DFT results

The B(Si)-Au(Si) associate in diamond cubic Si in Fd-3m (charge +1, spin 1/2, about C3v symmetry, nucleus: Si with 4 Si at 2.35 to 2.39 Å, 3.61 Å from the atom with the most spin, mean of 3 alike) was studied in r²SCAN on HSE06 geometries (remark: sensitive to the k-mesh), where its atomic spin population (Voronoi partitioning) equals 0.045 electrons.
Within HSE, N on C's site next to a vacancy of C in 3C-SiC in F-43m (3C polytype, charge 0, spin 1/2, about Cs symmetry, nucleus: Si with 4 C at 1.88 to 1.89 Å, 3.05 Å from the atom with the most spin, mean of 2 alike) is found to have an atomic spin population (Voronoi partitioning) of 0.008 electrons, a s contribution to the site's PAW-sphere spin magnetisation of 0.001 electrons, a PAW-sphere p spin population of the atom of 0.003 electrons and a d contribution to the site's PAW-sphere spin magnetisation of 0.001 electrons.
Within HSE, the V(O)-V(O) associate in m-HfO2 (charge +1, spin 1/2, on the O site with 4 Hf at a mean 2.20 Å and the O site with 3 Hf at a mean 2.08 Å, about C1 symmetry, nucleus: Hf with 5 O at 2.02 to 2.16 Å, 4.06 Å from the atom with the most spin) is found to have an atomic spin population (Voronoi partitioning) of 0.142 electrons, a s contribution to the site's PAW-sphere spin magnetisation of 0.001 electrons, a PAW-sphere p spin population of the atom of 0.004 electrons and a d contribution to the site's PAW-sphere spin magnetisation of 0.039 electrons.
Within DD-PBE0 on HSE06 geometries, the P(Si)-B(Si) associate in beta-Si3N4 in P63/m (charge +1, spin 1/2, about C1 symmetry, nucleus: Si with 4 N at 1.72 to 1.77 Å, 3.25 Å from the atom with the most spin) is found to have an atomic spin population (Voronoi partitioning) of -0.001 electrons.
Within HSE, the Ga(Si) defect in alpha-quartz SiO2 (charge +1, spin 1, about C1 symmetry, nucleus: Si with 4 O at 1.58 to 1.69 Å, 1.69 Å from the atom with the most spin, the lower in isotropic coupling's size of 2 such) (remark: HSE06, which gave the structure, may spread the hole too far) is found to have an atomic spin population (Voronoi partitioning) of -0.016 electrons, a s contribution to the site's PAW-sphere spin magnetisation of -0.004 electrons, a PAW-sphere p spin population of the atom of -0.010 electrons and a d contribution to the site's PAW-sphere spin magnetisation of -0.006 electrons.
Within HSE, the Cr(Zn) defect in wurtzite ZnO (charge +2, spin 1, about C3v symmetry, nucleus: Cr with 4 O at 1.78 to 1.79 Å, part of the defect and with the most spin) is found to have an atomic spin population (Voronoi partitioning) of 1.889 electrons, a s contribution to the site's PAW-sphere spin magnetisation of 0.018 electrons, a PAW-sphere p spin population of the atom of 0.005 electrons and a d contribution to the site's PAW-sphere spin magnetisation of 1.882 electrons.
Within PBEsol on HSE06 geometries, interstitial H in zinc-blende SiGe in F-43m (an ordered alloy, charge 0, spin 1/2, about C3v symmetry, nucleus: Si with 4 Ge at 2.40 to 2.41 Å, 6.11 Å from the atom with the most spin, mean of 3 alike) (remark: this charge is never the stable one; probably depends on the cell's size; sensitive to the k-mesh) is found to have an atomic spin population (Voronoi partitioning) of 0.008 electrons.
The La(Zr) defect in monoclinic ZrO2 in P21/c (charge 0, spin 1/2, about C1 symmetry, nucleus: La with 7 O at 2.25 to 2.44 Å, part of the defect, 2.37 Å from the atom with the most spin) was studied in DD-PBE0 on HSE06 geometries (remark: a lower, rearranged state exists), where its atomic spin population (Voronoi partitioning) equals 0.023 electrons.